Formula	Symmetry	System	Functional	Remark	Result
zircon (ZrSiO$_{4}$)	-	P–vacancy defect pair (P$_{\mathrm{Si}}$–Va$_{\mathrm{Si}}$), charge 0, Cs symmetry	HSE06 at r2SCAN's lattice	-	average distance between the defect P atom and 4 neighboring O atoms 1.540 Å; O–O bond length at the defect 1.292 Å
monoclinic zirconia	-	Cl–Sc defect pair (Cl$_{\mathrm{O}}$–Sc$_{\mathrm{Zr}}$), charge -1, spin 1/2, on the O site with 3 Zr at a mean 2.09 Å, about C1 symmetry, nucleus: Zr with 6 O at 2.11 to 2.28 Å and 1 Cl at 2.44 Å, with the most spin	HSE06	-	N↑ − N↓ in the atom's Voronoi cell 0.379 electrons; s-projected spin magnetization within the atom's PAW sphere 0.030 electrons; atomic d spin population ρ$_{d}$ (PAW sphere) 0.280 electrons
ScAl	Pm$\bar{3}$m	free-standing 1.86 nm thick (100) film, 11 atomic layers, both faces Al-terminated, 300 K, current along [011]	r²SCAN	not checked against measurements	ballistic Landauer conductance per unit width at μ − E$_{F}$ = -0.2 eV 11.2 G₀/nm; ballistic Landauer conductance per unit width at μ − E$_{F}$ = -0.1 eV 10.6 G₀/nm; ballistic Landauer conductance per unit width at μ − E$_{F}$ = +0.1 eV 8.91 G₀/nm; ballistic Landauer conductance per unit width at μ − E$_{F}$ = +0.2 eV 8.70 G₀/nm
N vacancy near the interface of a Si$_{3}$N$_{4}$ layer on the polar faces of GaN	-	0.8 Å into the GaN from interface 2, the N face, (000-1), of GaN against Si3N4, at a site bonded to 3 Ga + 1 Si	HISS	one site in one model; a metastable level in HSE06; the same calculation in HSE06 missed its lab check	Fermi level position above the GaN VBM where the stable charge state changes between +1 and 0 3.12 eV
decomposition of surface-bound H$_{2}$ to 2 surface-bound hydrogen atoms on Rh(211) already carrying 7.5 O per nm²	-	1.07 nm² cell	optB88-vdW//rev-vdW-DF2	not checked against measurements	reaction energy with each species adsorbed separately -0.27 eV
gas-phase protolysis Ti(N(CH3)2)3Cp + HI → Ti(N(CH3)2)2CpI + HN(CH3)2	-	-	transition-state theory with Eckart tunneling on ωB97M-V//ωB97X-D3(BJ)	this method missed its lab check on rates; in ωB97M-V at 300 °C it's limited by collisions, so only an upper bound; overstated, as the saddle lies below the reactants	log10 of the high-pressure-limit rate constant (cm³ molecule⁻¹ s⁻¹) at 100 °C -9.6; log10 of the high-pressure-limit rate constant (cm³ molecule⁻¹ s⁻¹) at 200 °C -9.6; log10 of the high-pressure-limit rate constant (cm³ molecule⁻¹ s⁻¹) at 300 °C -9.5; log10 of the high-pressure-limit rate constant (cm³ molecule⁻¹ s⁻¹) at 400 °C -9.5
bare beta-Ga$_{2}$O$_{3}$(010)	-	ligand transfer O* + TiF4 → O-TiF3* + F*, which hands F to a top Ga atom (originally bonded to 3 O), 1.37 nm² cell	rev-vdW-DF2//r2SCAN+rVV10	not checked against measurements; the surface is metastable, as it has a lower form	energy of adsorption before the reaction step (negative if bound) -2.46 eV; energy of the product relative to the separated reactants -2.53 eV
tungstenite (tungsten disulfide)	P6$_{3}$/mmc	C–vacancy defect pair (C$_{\mathrm{S}}$–Va$_{\mathrm{S}}$), 2H polytype, at the measured lattice, charge -1, Cs but nearly C3v symmetry, local vibrational mode: the highest of 3	r²SCAN	-	fraction of the mode's kinetic energy localized on the defect's C atom 0.96; polar angle θ of the displacement relative to c (defect C) 89 deg
reaction SiH3Cl* → SiH3* + Cl* on Si-terminated IrSi(011) (axes b < a < c) precovered with 8.9 Cl per nm²	-	1.57 nm² cell	RPBE//rev-vdW-DF2	not checked against measurements	reaction energy with each species adsorbed separately 0.64 eV
amorphous In-Ga-Zn oxide (In:Ga:Zn = 2:1:2)	-	Ga atom (bonded to 4 O; 3.05 Å from the defect) at an O vacancy holding two H (charge 0; as two H on metals; the missing O was bonded to 2 In and 1 Zn; nearest metals Zn at 2.0 Å, In at 2.1 Å, Zn at 2.9 Å, In at 3.1 Å and Zn at 3.4 Å)	r²SCAN	such values missed their lab check; a learned potential made the glass; includes a lasting rearrangement of the glass	⁷¹Ga C_Q 11.3 MHz; η$_{Q}$ 0.62
interstitial H near the interface between nitrided SiO$_{2}$ and the polar faces of 4H-SiC	-	0.2 Å into the amorphous SiO2 from interface 2, the C face, (000-1), of 4H-SiC against nitrided SiO2, bonded to 1 N at charge +1, bonded to 1 C at charge -1	HISS	one site in one model; a metastable level in HSE06; includes a wider rearrangement of the stack; its rebonding leaves an atom further out short of a bond; the same calculation in HSE06 missed its lab check	defect level (+1/0) above E$_{V}$ of 4H-SiC 1.91 eV; defect level (0/-1) above E$_{V}$ of 4H-SiC 1.92 eV
fluorinated ($\bar{1}$11) surface of monoclinic HfO$_{2}$ with 18.3 F atoms per nm²	-	surface Hf atom (bonded to 4 F and 4 O; 2.3 Å below the adsorbate-free surface's top heavy atom; one of 4 alike) beside intact adsorbed NMe3, coverage 0.76 per nm²	r2SCAN ΔSCF on r2SCAN+rVV10 geometries	its lab check passed, but had no case like this; the surface is metastable, as it has a lower form; a bond of the surface opens; less sure for a transition metal in a compound	ΔE$_{B}$(Hf 4f7/2) relative to the substrate line 1.00 eV; Hf 4f7/2 XPS shift due to initial-state effects, measured from the substrate's own peak 0.66 eV; final-state contribution to the Hf 4f7/2 core-level shift relative to the substrate peak 0.34 eV
amorphous In-Ga-Zn-O (In:Ga:Zn = 1:1:4)	-	Zn atom (neighbours O at 1.97, 1.98, 1.99 and 2.01 Å; nearest metal Ga at 2.83 Å; 5.25 Å from the defect) at an O vacancy with one H 2.2 Å away (charge 0; as H on metal; the missing O was bonded to 4 Zn; the metals nearest to the vacant site are Zn at 1.5 Å, Zn at 2.3 Å, Zn at 2.9 Å, Zn at 3.1 Å and Zn at 3.2 Å)	r²SCAN	a learned potential made the glass; it may ionize in a larger cell; this form is never the stable one in HSE06	s-projected atomic spin population (PAW sphere) 0.006 electrons; p-orbital spin population in the atom's PAW sphere 0.004 electrons; n$_{d}$↑ − n$_{d}$↓ in the atom's PAW sphere 0.000 electrons
polar orthorhombic (Pca21) ZrO2 with Ba on 6.25% of the cation sites and W on 6.25% of the cation sites	-	stress-free, one quasi-random Zr28Ba2W2O64 cell, uniform polarization reversal with oxygen crossing the cation planes, through Pbcm	PBEsol	not checked against measurements	transition-state energy for polarization switching, relative to the initial polar state 103.9 meV per formula unit; total energy change on polarization reversal with the dopant configuration frozen -2.3 meV per formula unit; spontaneous polarisation along c, taken as half the switched charge 75.1 μC/cm2
an N vacancy with added 2 H near the interface of Si2N2O on Si(001)	-	0.2 Å into the Si from interface 1	HISS	one site in one model; a metastable level in HSE06; the passivant doesn't stay bonded at the defect; the defect moves or rebonds away from this site; the same calculation in HSE06 missed its lab check	(+3/+2) charge transition level above the Si VBM 0.12 eV
4H-silicon carbide	-	Si-site Hg, 4H polytype, charge +1, spin 3/2, on the hexagonal site of Si, about C3v symmetry, nucleus: Si with 4 C at 1.86 to 1.89 Å, 1.86 Å from the atom with the most spin, mean of 6 alike	DD-PBE0 on HSE06 geometries	-	N↑ − N↓ in the atom's Voronoi cell 0.011 electrons
α-cristobalite SiO$_{2}$(101) with a surface NH$_{2}$ density of 4.9 nm⁻²	-	etch step (*O)3Si(OH) + H2O(g) → (*O)2Si(OH)2 + *OH (H2O breaking the Si-O back bond, with a neighbouring group of the surface as the proton's relay), 1.63 nm² cell	r2SCAN+rVV10	this method missed its lab check on barriers; a higher saddle may lie on the way; the surface is metastable, as it has a lower form	E$_{a}$ (from the adsorbed state) 1.72 eV; transition-state energy relative to the separated reactants 1.14 eV; activation energy of the reverse reaction 1.21 eV
amorphous form of InGaZnO$_{4}$	-	Ga atom (bonded to 4 O; 3.91 Å from the defect) at an O vacancy with one H 2.2 Å away (charge -1; as H on metal; the missing O was bonded to 1 Ga and 2 Zn; the metals nearest to the vacant site are Zn at 1.6 Å, Ga at 1.7 Å, Zn at 1.7 Å, Zn at 2.7 Å and Zn at 3.3 Å)	LAK on r2SCAN geometries	such values missed their lab check; a learned potential made the glass; it may ionize in a larger cell; metals trap two of the electrons, and in HSE06 such forms are almost never as stable as charge +1	⁷¹Ga C_Q -21.4 MHz
product complex of the gas-phase protolysis Mo(CH2CHCH2)Cp(CO)2 + HBr → MoCpBr(CO)2 + CH3CHCH2	-	singlet	ωB97X-D3(BJ)	-	Mo–C distance (bond broken in the reaction) 2.27 Å; MBO(Mo–C) for the bond broken during the reaction 1.27; H–Br distance (bond broken in the reaction) 4.91 Å; MBO(H–Br) for the bond broken during the reaction 0.00; Mo-Br bond distance (bond that forms during the reaction) 2.63 Å; Mo–Br Mayer BO (bond made in the reaction) 0.88
c-silicon	-	substitutional Sr dopant, charge +1, 1 unpaired electron, Sr relaxed off the site, no free-carrier scattering, 1e20 defects/cm³, 300 K, relaxation-time approximation	PBEsol (partly with r2SCAN force constants) + T-matrix and Boltzmann transport	the same calculation in r2SCAN missed its lab check on dopants that give free carriers; leaves out scattering by the defect's spin or reorientation; rough, as its spin state depends on the k-points; rough, as an atom is too loosely held to be harmonic; rough, as it relaxed to another structure than r2SCAN's; that move may be an artifact of one k-point; sensitive to a small gap between the defect's levels	50% accumulation frequency of the lattice thermal conductivity 2.8 THz; Λ$_{ph}$ at 50% cumulative κ$_{ph}$ 33 nm
near-interface Si vacancy bearing 2 H atoms in the HfSiO$_{4}$/Si(001) stack	-	3.1 Å into the Si from interface 1, the upper (001) face of Si against HfSiO4	HSE06	one site in one model	spin-only total magnetic moment of the supercell, charge state -1 1 μ_B; Hirshfeld spin population of the most spin-polarized atom, Si, charge state -1 0.27 μ_B
interstitial F in the subsurface of Si/Ti-terminated Ti$_{5}$Si$_{3}$(0001)	-	2.1 F atoms/nm², most stable site 2.15 to 4.3 Å deep	rev-vdW-DF2	this method missed its lab check on pure metals; reference state: not fully relaxed	E − E(F on surface) 1.18 eV
reaction MoH2(EtCp)2* → MoH2(cyclo[C(CH2CH2)CHCHCHCH])(EtCp)* + H* on Mo(110) precovered with 9.1 O per nm²	-	1.75 nm² cell	harmonic transition-state theory on optB88-vdW//rev-vdW-DF2	the same calculation in rev-vdW-DF2 missed its lab check on clean surfaces' barriers; may be too fast, as any rise to the separated fragments isn't counted	base-10 logarithm of the reaction probability per incident gas molecule at 300 °C, if not blocked by the layer 0.0
fluorinated α-Al$_{2}$O$_{3}$ (0001) surface with 15.3 bridging F/nm², after uptake of 5.8 HF/nm²	-	1.37 nm² cell	r2SCAN+rVV10	a rebuilt layer, which a real surface needn't reach; from a provisional projection	mean ICOHP of the intact back bonds to F before the modification (lifted surface Al bonded to 3 F of the added atoms) -5.14 eV; mean ICOHP of the intact back bonds to F after the modification (lifted surface Al bonded to 3 F of the added atoms) -5.14 eV